TiAl (Pnma, no. 62); r2SCAN; real relative permittivity (n² − k²) at 633 nm 3.6; ε2 at 633 nm 21
Cs3Mg2PuBr9 (P-3m1, no. 164); r²SCAN+U; volume 34.5 Å³ per atom